Computed values

Compound, Space group, System, Method, V/N [A^3/atom]
tantalum nickel telluride (TaNiTe2), "Pmna, #53", -, r2SCAN, 23.7
Cd30SnSe16S16, Cm, -, r2SCAN+rVV10, 26.7
thallium lutetium oxide (TlLuO2), "R-3m, #166", -, r2SCAN, 16.2
strontium lead tungsten oxide (SrPbW2O8), "I-4, #82", -, r2SCAN+rVV10, 14.6
Cs6Sb2Se7, "P-1, #2", -, HSE06+D3, 39.3
sodium lanthanum selenide (NaLaSe2), "C2/m, #12", -, r2SCAN+rVV10, 27.9
ordered NaSn0.5Ge0.5P, "Pm, #6", -, r2SCAN+rVV10, 23.3
cadmium indium aluminum oxide (CdInAlO4), "P4_122, #91", -, r2SCAN, 12.0
Sr3Sb2O6, "R-3, #148", -, r2SCAN, 17.5
ordered K0.5Na0.5H2N3O9, "P1, #1", spin-unpolarized, r2SCAN+rVV10, 11.4
LiLa7Ni8O16(O2)8, "P1, #1", -, r2SCAN+U, 13.0
calcium yttrium thorium carbide (CaY6ThC10), "Pm, #6", -, r2SCAN, 16.5
ordered Zr3Si2Se0.25S0.75, "P2_1/m, #11", -, r2SCAN, 17.9
ZnBeO2, Pna21, -, r2SCAN, 9.0
La-Rh-Sn compound LaRhSn, "P-62m, #189", -, r2SCAN, 23.0
Ca2Ni17, R-3m, -, r2SCAN, 12.4
Ta-Ir-Au compound TaIr3Au2, "P-3m1, #164", -, r2SCAN, 15.7
lithium yttrium molybdenum sulfide (LiYMo6S8), "P-1, #2", -, r2SCAN+rVV10, 17.4
Cd2Zn2PSe2Br, "P222_1, #17", -, r2SCANh, 25.9
Sr3P2H4, "C2/m, #12", -, r2SCAN+rVV10, 19.3
U-Mn-Pt compound UMnPt6, "P4/mmm, #123", -, r2SCAN, 16.4
Rb2KHgInTeS3, "P2_1/c, #14", -, r2SCAN, 33.0
yttrium scandium titanium germanide (Y2ScTiGe2), "Cmcm, #63", -, r2SCAN, 22.2
lithium barium gallium oxide (LiBa2GaO4), "P3_221, #154", -, r2SCAN, 16.4
Be2NiAl2GeO8, "P2_1/c, #14", -, r2SCAN+U, 8.5
lanthanum zinc oxide (La6Zn4O13), "Ima2, #46", -, r2SCAN+U, 14.0
BeCN2, "I4_122, #98", -, r2SCAN, 14.2
titanium copper oxide (Ti3Cu16O), "P-3, #147", -, r2SCAN, 11.9
Ca4YSbTe4, "I4/m, #87", -, r2SCAN+rVV10, 31.5
indium telluride (In3Te2), "R-3m, #166", -, r2SCAN+rVV10, 30.1
sodium bismuth sulfide (NaBi4S7), "R-3m, #166", -, r2SCAN+rVV10, 25.3
LiMg14InSeS15, "P2/m, #10", -, HSE06, 17.9